Simulation summary

Pd3Zn5 [Cmmm]
functional: r²SCAN
product of resistivity and electron mean free path along the least favourable axis: 13.1 ×10⁻¹⁶ Ω m²

Mg6Rh5Ir [Immm]
functional: r²SCAN
product of resistivity and electron mean free path along the least favourable axis: 8.85 ×10⁻¹⁶ Ω m²

Bi3CmRu4O14 [R-3m]
functional: r²SCAN
product of resistivity and electron mean free path along the least favourable axis: 48.8 ×10⁻¹⁶ Ω m²
spin polarisation of the current: 12 %

BaRuIrSi2 [I-4m2]
functional: r²SCAN
product of resistivity and electron mean free path along the least favourable axis: 29.5 ×10⁻¹⁶ Ω m²

Hf3GeC2 [P63/mmc]
functional: r²SCAN
product of resistivity and electron mean free path along the least favourable axis: 18.1 ×10⁻¹⁶ Ω m²

Sr3Al3Ge2 [Cmcm]
functional: r²SCAN
product of resistivity and electron mean free path along the least favourable axis: 94.7 ×10⁻¹⁶ Ω m²

CaYGa2Al2 [P-3m1]
functional: r²SCAN
product of resistivity and electron mean free path along the least favourable axis: 43.5 ×10⁻¹⁶ Ω m²

Co6Al5Ge [Cmmm]
functional: r²SCAN
product of resistivity and electron mean free path along the least favourable axis: 19.8 ×10⁻¹⁶ Ω m²